Calculated properties

Compound; System; Method; Mean Born effective charge of V [e]; Mean Born effective charge of Zr [e]; Mean Born effective charge of O [e]
charge-compensated V-doped polar orthorhombic ZrO2 (Pca2_1) with V on 12.5% and vacancies on 3.12% of the cation sites; stress-free, Zr27V4O64 SQS supercell, one configuration; r2SCAN+rVV10; 5.28; 5.46; -2.63